DFT results

Formula	Symmetry	System	Theory	Remark	Result	measured
intermetallic YNi₄Sn	Cmmm	-	PBEsol+SOC	-	DOS within ~0.4 eV of EF 0.820 states/eV per atom	-
copper cadmium aluminum sulfide (CuCdAlS₃)	Cm	-	WC	-	electron effective mass m* 0.15 m0	-
luzonite-type InGa₃As₄	-	-	GFN1-xTB (tight binding)	-	wavenumber of the lowest-lying optical phonon at the Brillouin zone centre (negative if imaginary) 41.58 cm^-1	-
FeB2	Pmmn	on the lattice of RuB2	PET-OMat-S (machine-learned potential)	without LO-TO splitting	top zone-centre optical mode 722 cm^-1	-
intermetallic AuInPd₂	P4/mmm	-	PET-OMat-S (machine-learned potential)	without LO-TO splitting	top zone-centre optical mode 156 cm^-1	-
InCl2Br	C2/m	-	HSE06+D3	-	mean atomic volume 29.2 Å3/atom	-
β-NiAl	-	+6.75% [001]/[110] shear strain	HSE06 hybrid DFT	-	calculated Eg 0.00 eV	unstrained NiAl (CsCl structure, Pm-3m): band gap = 0 eV (metallic, no gap)
La3Tl3S3TeSe2	Cm	+3.6% shear strain between [100] and [010]	DFT (PBEsol)	-	ε(0) 21.5	-
Ca₂AlGaTa₂O₁₀	C2	-	HSE06+BSE	-	EB of the lowest-lying direct exciton 0.822 eV; lowest bright exciton energy 4.735 eV; refractive index at λ = 589 nm from the Bethe–Salpeter equation 2.062	-
intermetallic Sc₄MgAg	P4/mmm	-	HSE06 hybrid DFT	-	DOS within ~0.2 eV of EF 1.112 states/eV per atom	-
beryllium hydride (BeH₂)	I4̄2d	[100] axis strained by -3.6%, remaining dimensions unchanged	HSE06 hybrid DFT	-	calculated smallest direct gap 7.023 eV	-
Al₃NAs₂	I4̄m2	[110] axis strained by +1.5%, remaining dimensions unchanged	r2SCAN meta-GGA	-	avg. NN distance rNN 2.226 angstrom; minimum first-shell distance around Al 2.052 angstrom; longest Al–neighbour distance in the first coordination sphere 2.399 angstrom	-
strontium lithium silicide (Sr₂LiSi)	Amm2	lattice parameters set to Sr₂CuSi values	r2SCAN meta-GGA	-	DOS within ~0.2 eV of EF 0.681 states/eV per atom; ⟨vF⟩ 2.693 10⁵ m/s; orientationally averaged unscreened plasma frequency 2.450 eV; (ρλ)_avg over directions 25.24 10⁻¹⁶ Ω m²	-
intermetallic YCuPb₅	P4/mmm	-	r2SCAN+rVV10+SOC	-	mean atomic volume 26.8 Å3/atom	-
indium aluminum nitride (In₂AlN₃)	P3m1	-3% biaxial strain parallel to (0001)	DFT-LDA	-	calculated smallest direct gap 0.252 eV	-
copper zinc arsenide (CuZnAs)	P6₃mc	(112̄0)-plane biaxial strain: +2.4%, cell clamped out of plane	r2SCAN meta-GGA	-	DOS within ~0.2 eV of EF 0.056 states/eV per atom; total energy per atom referenced to zero strain 10.31 meV atom⁻¹; average of the two in-plane principal stresses (tension taken as positive) 3.671 GPa	-